* Cs2SnBrI5 [I4mm], +2.4% biaxial strain in the (001) plane, other dimensions held: PET-MAD-S 1.6 (machine-learned potential) ΔE vs. the undeformed cell 3.428 meV per atom, mean in-plane stress σ∥ (positive = tensile) 0.509 GPa
* Sr2HfTiO6 [No. 83], [001] axis strained by -1.5%, remaining dimensions unchanged: DFT (PBEsol) ΔE vs. the undeformed cell 3.538 meV per atom, uniaxial stress (tension positive) -5.815 GPa
* GaBP2 [No. 115], biaxially strained by -3% in the (001) plane: PET-MAD-S 1.6 (machine-learned potential) ΔE vs. the undeformed cell 20.98 meV per atom, mean in-plane stress σ∥ (positive = tensile) -7.489 GPa
* GeSi3O8 [P3], -1.2% biaxial strain in the (0001) plane: AM05 ΔE vs. the undeformed cell 1.069 meV per atom, mean in-plane stress σ∥ (positive = tensile) -0.962 GPa
* ε-Ag3Sn [No. 59], [100] axis strained by +2.25%, remaining dimensions unchanged: PET-OMat-S (machine-learned potential) ΔE vs. the undeformed cell 2.819 meV per atom, uniaxial stress (tension positive) 1.968 GPa
* Mn6RuPdN2 [No. 123], biaxially strained by -0.75% in the (001) plane: SevenNet-0 (machine-learned potential) ΔE vs. the undeformed cell 0.613 meV per atom, mean in-plane stress σ∥ (positive = tensile) -1.259 GPa
* Sb2SeTe2, sheet, +1.2% biaxial strain in its plane: DFT (PBEsol) ΔE vs. the undeformed cell 2.100 meV per atom, avg. in-plane σ2D (tension > 0) 0.950 N/m
* AgPd [No. 156], biaxially strained by -2.4% in the (11-20) plane: EAM (force field) ΔE vs. the undeformed cell 9.668 meV per atom, mean in-plane stress σ∥ (positive = tensile) -3.899 GPa
* Co3Ni3Sn4TeS3 [No. 8], -0.8% uniaxial deformation along [010]: PET-OMAD-S (machine-learned potential) ΔE vs. the undeformed cell 0.334 meV per atom, uniaxial stress (tension positive) -0.843 GPa
* KLaO2 [No. 166], biaxially strained by +2.4% in the (10-10) plane: DFT (PBE) ΔE vs. the undeformed cell 8.517 meV per atom, mean in-plane stress σ∥ (positive = tensile) 2.826 GPa
* In2GaSb3 [No. 44], [100] axis strained by +3.6%, remaining dimensions unchanged: PET-OMat-S (machine-learned potential) ΔE vs. the undeformed cell 8.909 meV per atom, uniaxial stress (tension positive) 2.283 GPa
* YIn2N3 [No. 71], biaxially strained by +0.8% in the (001) plane: DFT (PBE) ΔE vs. the undeformed cell 1.551 meV per atom, mean in-plane stress σ∥ (positive = tensile) 2.621 GPa
* HgCd3S2Se2 [No. 156], biaxially strained by +3% in the (0001) plane: r2SCAN meta-GGA ΔE vs. the undeformed cell 12.61 meV per atom, mean in-plane stress σ∥ (positive = tensile) 2.524 GPa
* CoAl [P213], +3.6% shear strain between [110] and [001]: PET-OMAD-S (machine-learned potential) ΔE vs. the undeformed cell 3.262 meV per atom, shear stress 2.515 GPa
* AgAlO2 [Pna21], -2.4% biaxial strain in the (010) plane: DFT (PBEsol) ΔE vs. the undeformed cell 6.516 meV per atom, mean in-plane stress σ∥ (positive = tensile) -3.275 GPa
* Ga2AlBAs4 [No. 156], -4.5% uniaxial deformation along [1-100]: r²SCAN+D3(BJ) ΔE vs. the undeformed cell 18.02 meV per atom, uniaxial stress (tension positive) -6.341 GPa